[DFT-PBEsol] Ir [Fm-3m], solute Ru on the (111) surface, unreconstructed, with the B step (close-packed, with a triangular microfacet), on the vicinal (332) surface with terraces 12.5 Å wide, one Ru per 8.1 Å of step, with Ru as an adatom on the terrace, in an hcp hollow: Ru site moment, m(Ru) = 0.0 μ_B